a-InGaZnO4 at a low density of 5.24 g/cm³, In atom (bonded to 5 O; 3.09 Å from the defect) at interstitial H (charge +1; as a hydroxyl; nearest metals Zn at 2.4 Å, In at 2.6 Å, In at 2.9 Å, In at 3.1 Å and Ga at 3.2 Å)
functional: HSE06 on r²SCAN geometries
remark: such values missed their lab check, which had only other elements; a learned potential made the glass
quadrupole coupling C_Q of ¹¹⁵In: 240 MHz